Calculated properties

Within r2SCAN meta-GGA, monoclinic CrNi6Rh2 (C2/m) is found to have a magnetic moment at the Cr site of -2.55 μB and a magnetic moment at the Rh site of 0.57 μB.
Within r2SCAN meta-GGA, tetragonal La2ScSn2 (P4/mbm) is found to have a magnetic moment at the La site of 0.05 μB and a magnetic moment at the Sc site of 0.20 μB.
cubic Ba4MnTa3O12 (Im-3m) was studied in r2SCAN+U, where its magnetic moment at the Mn site equals 4.20 μB and its magnetic moment at the Ta site equals -0.10 μB.
hexagonal Sc3Zr3FeSb2 (P-62m) was studied in r2SCAN meta-GGA, where its magnetic moment at the Sc site equals -0.17 μB and its magnetic moment at the Fe site equals 2.42 μB.
monoclinic FeNi3Rh2 (C2/m) was studied in r2SCAN meta-GGA, where its magnetic moment at the Fe site equals 3.22 μB and its magnetic moment at the Rh site equals 0.68 μB.
Within r2SCAN meta-GGA, Ba5SrCa2 (Pmc21) is found to have a magnetic moment at the Sr site of -0.06 μB.
Within r2SCAN+rVV10, monoclinic RbCuTiTe2Se (P21/m) is found to have a magnetic moment at the Ti site of 0.10 μB.
Within r2SCAN+rVV10, rhombohedral KPuSe2 (R-3m) is found to have a magnetic moment at the Pu site of 4.83 μB and a magnetic moment at the Se site of -0.07 μB.
monoclinic NaTlUS3 (P21/m) was studied in r2SCAN+rVV10, where its magnetic moment at the U site equals 1.88 μB.
Within r2SCAN meta-GGA, tetragonal Ti2FePdSb2 (I-42d) is found to have a magnetic moment at the Ti site of -0.43 μB and a magnetic moment at the Fe site of 1.11 μB.
hexagonal LaCo2Si (P63/mmc) was studied in r2SCAN meta-GGA, where its magnetic moment at the La site equals -0.10 μB and its magnetic moment at the Co site equals 1.59 μB.
orthorhombic NbCo5 (Cmmm) was studied in r2SCAN meta-GGA, where its magnetic moment at the Nb site equals -0.36 μB.
Within r2SCAN+U, tetragonal Cs3MoF8 (I-42m) is found to have a magnetic moment at the Mo site of 0.61 μB.
rhombohedral Y3Ni8Ir (R-3m) was studied in r2SCAN meta-GGA, where its magnetic moment at the Ir site equals 0.07 μB.
Within r2SCAN+U, tetragonal CaMg30CoO32 (P4/mmm) is found to have a magnetic moment at the Co site of 2.61 μB.
Within r2SCAN meta-GGA, orthorhombic EuMgPd (Pnma) is found to have a magnetic moment at the Eu site of 6.82 μB and a magnetic moment at the Pd site of -0.04 μB.
triclinic C20H36Cl2CuN12O8 (P-1) was studied in r2SCAN+rVV10, where its magnetic moment at the Cu site equals 0.62 μB.
cubic Fe3Zn (Pm-3m) was studied in r2SCAN meta-GGA, where its magnetic moment at the Fe site equals 2.74 μB and its magnetic moment at the Zn site equals -0.10 μB.
monoclinic Na2LiCeCl6 (P21/c) was studied in r2SCAN+U, where its magnetic moment at the Ce site equals 0.99 μB.
V4Mn3Fe (Pmmm) was studied in r2SCAN meta-GGA, where its magnetic moment at the Fe site equals 2.59 μB.
rhombohedral RbNa2CeF6 (R3) was studied in r2SCAN+U, where its magnetic moment at the Ce site equals 0.94 μB.
Zr2Fe3Ni4 (C2/m) was studied in r2SCAN meta-GGA, where its magnetic moment at the Zr site equals -0.28 μB and its magnetic moment at the Ni site equals 0.42 μB.
UPuFeIr (F-43m) was studied in r2SCAN meta-GGA, where its magnetic moment at the U site equals 1.15 μB, its magnetic moment at the Pu site equals 4.62 μB, its magnetic moment at the Fe site equals -2.91 μB and its magnetic moment at the Ir site equals -0.32 μB.
CsNaV2Br8 (R-3) was studied in r2SCAN+U+rVV10, where its magnetic moment at the V site equals 1.76 μB.